Simulation summary

w-Al0.75Sc0.25N with 6.25% Zr and 2.08% compensating vacancies on the cation sublattice, (0001) film at -1% biaxial strain, one quasi-random Al32Sc12Zr3N48 cell, lowest unconstrained path found for polarization reversal in 48 formula units | HSE06 on r²SCAN+rVV10 geometries (remark: not checked against measurements) | activation barrier for ferroelectric switching 61.1 meV per formula unit